Simulation summary

When P$_\text{N}$ (site 1 of 6) in trigonal Hf$_3$Zr$_2$TaN$_6$ (P3m1, trigonal) (16.7% P doping) is calculated with r2SCAN+rVV10, the near-Fermi-level density of states (DOS, window half-width ≈ 0.4 eV) is 0.300 states/eV per atom.
When tetragonal HfZrAg (P4/nmm, tetragonal) is calculated with WC, the near-Fermi-level density of states (DOS, window half-width ≈ 0.4 eV) is 0.927 states/eV per atom.